[r²SCAN] Ir2Co, slab cut parallel to the (110) plane, t_film ≈ 9 Å, surface ∥ parent {100}_cubic, outermost Co → Rh: magnetic moment per atom = 0.4 μB/atom
[PET-MAD-S 1.6+D3(BJ) (machine-learned potential)] ZrTeS4 in C2/m, #12: Voigt–Reuss–Hill shear modulus = 20.98 GPa, isotropic Young's modulus in the Voigt–Reuss–Hill (VRH) scheme = 51.56 GPa, Poisson's ratio (Voigt–Reuss–Hill average) = 0.229
[EAM (force field)] Fe4Co5 in I4/mmm, #139: Voigt–Reuss–Hill shear modulus = 66.16 GPa, isotropic Young's modulus in the Voigt–Reuss–Hill (VRH) scheme = 177.8 GPa, stiffness matrix element C11 = 220.1 GPa, stiffness matrix element C12 = 176.2 GPa, stiffness matrix element C13 = 173.5 GPa, stiffness matrix element C33 = 219.3 GPa
[PET-OMat-S (machine-learned potential)] Ba2SrAl2As4 in C2/m, #12: formation energy = -0.9 eV atom⁻¹